DFT results

## Bi<sub>2</sub>Te<sub>3</sub> (bismuth telluride) in R-3m, two-dimensional crystal, 1L nanosheet
PBE+rVV10L results
electron affinity χ: 4.4 eV
experimental value: Bi2Te3 (R-3m): electron affinity = 5.2 eV

## GeBiInTe<sub>4</sub> in R3m, two-dimensional crystal, 1L nanosheet
rev-vdW-DF2 results
remark: doubtful
electron affinity χ: 5.3 eV

## SiS2, (110) film, about 10 Å thick, with Se for the outermost S
GGA-PBE results
electron affinity χ: 4.2 eV

## InSbTe<sub>2</sub>Se, two-dimensional crystal
GGA-PBEsol results
remark: doubtful
electron affinity χ: 4.3 eV

## Li2SnN2 in P-3m1, (10-11) surface, 10.1 Å film
PW91 results
electron affinity χ: 2.7 eV

## In4TeSeS2 in Cm, ultrathin sheet, 1L
DFT-LDA results
remark: doubtful
electron affinity χ: 4.4 eV

## In<sub>10</sub>AlGaTe<sub>12</sub>, two-dimensional crystal
DFT-LDA results
remark: doubtful
electron affinity χ: 4.3 eV

## O1-NiO2 in P-3m1, sheet, 3 layers
HSE results
electron affinity χ: 7.0 eV

## (0 0 1)-oriented cubic rubidium borohydride surface in F-43m, d<sub>slab</sub> = 10.4 Å
GGA-PBE results
electron affinity χ: 0.9 eV

## ZnGeN<sub>2</sub> (zinc germanium nitride) in P3m1, (11-20)-oriented surface, d<sub>slab</sub> = 7.9 Å
GGA-PBE results
electron affinity χ: 5.0 eV

## (0 1 0)-oriented Ca<sub>4</sub>PAsI<sub>2</sub> surface in C2/m, d<sub>slab</sub> = 6.5 Å
GGA-PBE results
electron affinity χ: 2.8 eV

## (1 0 1)-oriented ThCr2Si2-type BaZn<sub>2</sub>As<sub>2</sub> surface, d<sub>slab</sub> = 7.8 Å
GGA-PBE results
electron affinity χ: 3.5 eV